First-principles data

## gallium antimonide (GaSb) (F-43m), coherent twin interface on the (111) plane, rotational twin, free-hole concentration 2×10²⁰ cm⁻³
LDA on r2SCAN geometries results
remark: not checked against measurements
fault energy per unit area: 21.6 mJ/m²

## silicon carbide (SiC) (P63mc), stacking fault denoted (5,2) in Zhdanov's notation, lying in the (0001) plane, polytype 4H (Ramsdell), Zhdanov stacking sequence running towards the Si face
LDA on r2SCAN geometries results
remark: not checked against measurements
fault energy per unit area: 13.0 mJ/m²